Computed values

- calcium titanate-type magnesium aluminate, biaxially strained by +3.6% in the (001) plane: r2SCAN (remark: doubtful) strain-induced change in total energy 30.08 meV atom⁻¹
- C10H12Cl2CuN4O2 in P-1: r2SCAN total magnetic moment per atom 0.0 μB/atom
- B2Al5P7 in R3m, at 8 GPa: CHGNet 0.3.0 (machine-learned potential) (remark: doubtful: it relaxed to a cell whose proportions differ from the given one's by over 8%) atomic volume 16 Å^3/atom
- Au8In2SnPbSb4 in Cmmm: LDA calculated band gap 0.0 eV
- Cu6In2SnSb in Pmm2: PBEsol E_f 0.1 eV atom⁻¹
- Hf2Zr2Al3 in P6/mmm: N12 atomic volume 19 Å^3/atom
- TiNi3 in P63/mmc: r2SCAN mass density 8.143 g cm⁻³, average nearest-neighbour interatomic distance 2.471 Å, lattice parameter a 5.056 Å, lattice parameter c 4.126 Å, min. NN distance for Ni 2.452 Å
- CaLaPt2Si4 in Amm2, on the lattice of CaLaNi2Si4: PET-OMat-S (machine-learned potential) bulk modulus B0 164 GPa
- CdI2-type nickel dioxide, under +2.25% shear between [11-20] and [1-100]: HSE06+D3 (remark: doubtful) hole eff. mass (directional harmonic avg.) 1.830 m_0
- La2PtAuGa4Al8 in I4/mmm: HSE06 single-crystal elastic constant C44 71.69 GPa, Poisson's ratio (Hill) 0.239, speed of sound (longitudinal, polycrystalline) 5.268 km/s, aggregate shear-wave velocity VS 3.085 km/s, elastic Debye temperature θD 380.4 K
- Ca3V2O8 in C2/m, -0.75% uniaxial strain along [010]: evGW@r2SCAN calculated band gap 7.0 eV; vs measured: unstrained Ca3V2O8 (R3c): optical gap = 3.5 eV (fundamental absorption boundary, optical absorption)
- CaLaPt2Ni6B2 in P6/mmm: r2SCAN lattice parameter a 5.156 Å, lattice parameter c 7.031 Å, mass density 9.674 g cm⁻³, average nearest-neighbour interatomic distance 2.265 Å, minimum distance from La to its nearest neighbors 2.977 Å, maximum distance from La to its first-shell neighbors 2.977 Å
- CaFe2C2 in I4/mmm, at 4 GPa: LDA DOS within ~0.2 eV of EF 0.536 states/eV per atom
- Mg2AgAlTe4 in I-42m, biaxially strained by -1.5% in the (100) plane: vdW-DF-cx hole eff. mass (directional harmonic avg.) 0.417 m_0
- Co3Ni2 in R-3m: MACE-MPA-0 (machine-learned potential) single-crystal elastic constant C44 88.33 GPa, Poisson's ratio (Hill) 0.289, speed of sound (longitudinal, polycrystalline) 6.156 km/s, aggregate shear-wave velocity VS 3.355 km/s, elastic Debye temperature θD 502.2 K
- TiTaMoIr in F-43m: r2SCAN DOS within ~0.2 eV of EF 0.242 states/eV per atom, ⟨vF⟩ 4.657 10⁵ m/s, G_VRH 122.0 GPa, polycrystalline Young's modulus (Hill) 314.5 GPa, single-crystal elastic constant C11 467.7 GPa, single-crystal elastic constant C12 138.7 GPa
- NbAuMg in P63/mmc: HISS atomic volume 17 Å^3/atom
- Ce2Ir3PdSi4 in P-4m2: SevenNet-0 (machine-learned potential) bulk modulus B0 161 GPa
- NpH2 in Fm-3m, +1.6% biaxial strain in the (001) plane: HSE06 (remark: not the ground state; doubtful: the cells may be in different spin or electronic states, so their differences needn't come from the stated change) strain-induced change in total energy -5.131 meV atom⁻¹, mean in-plane stress σ∥ (positive = tensile) 0.156 GPa
- Te2PtS6 in C2/m, +0.75% uniaxial strain along [010]: rev-vdW-DF2 calculated direct band gap 0.560 eV
- Ba3SrNb2O9 in P-3m1, +2.25% shear strain between [0001] and [11-20]: PBEsol (remark: doubtful) hole eff. mass (directional harmonic avg.) 1.859 m_0
- CaBi2O6 in P-31m: r2SCAN hole eff. mass (directional harmonic avg.) 3.596 m_0, G_VRH 43.55 GPa, polycrystalline Young's modulus (Hill) 112.7 GPa, single-crystal elastic constant C11 199.2 GPa, single-crystal elastic constant C12 103.0 GPa, single-crystal elastic constant C13 54.38 GPa
- Sr2HfTiO6 in Fm-3m, at 10 GPa: LAK (remark: doubtful) hole eff. mass (directional harmonic avg.) 1.181 m_0
- FePtPdNi5 in P4/mmm: PET-OMat-S (machine-learned potential) E_f 0.0 eV atom⁻¹
- CdZn4Se3Te2 in Cm, biaxially strained by +0.8% in the (001) plane: Stillinger-Weber (force field) strain-induced change in total energy 1.101 meV atom⁻¹, mean in-plane stress σ∥ (positive = tensile) 0.851 GPa
- BaAuP in I-4m2: PBEsol DOS within ~0.2 eV of EF 0.163 states/eV per atom, G_VRH 31.20 GPa, polycrystalline Young's modulus (Hill) 81.03 GPa, single-crystal elastic constant C11 107.6 GPa, single-crystal elastic constant C12 45.63 GPa, single-crystal elastic constant C13 40.91 GPa
- CaCo2O3 in Cmmm: r2SCAN E_f -1.7 eV atom⁻¹
- BaSrPbF6 in Imm2, -1% uniaxial strain along [100]: PBEsol strain-induced change in total energy 0.454 meV atom⁻¹, longitudinal stress in uniaxial tension (+) or compression (−) -0.706 GPa
- Sr2TeSeV4O16 in C2/m, at p = 4.5 GPa: r2SCAN hole eff. mass (directional harmonic avg.) 1.755 m_0
- potassium tantalate in Pm-3m, under +2.25% shear between [110] and [001]: r2SCAN strain-induced change in total energy 2.158 meV atom⁻¹, shear component of the stress tensor 2.415 GPa
- LN-type zinc metatitanate: HSE06 atomic volume 10 Å^3/atom
- NbCoCu4 in F-43m, lattice fixed to that of NbIrCu4: HSE06 (remark: doubtful) bulk modulus B0 167 GPa